{"formula": "Sc2V2O7", "sg": "C2/m", "xc": "DFT (r2SCAN)", "mean distance from V to its 4 nearest neighbours [Å]": 1.801}
{"formula": "Hf2TaV3C4", "sg": "C2", "xc": "DFT (r2SCAN)", "mean distance from V to its 4 nearest neighbours [Å]": 2.047, "mean distance from Ta to its 4 nearest neighbours [Å]": 2.129}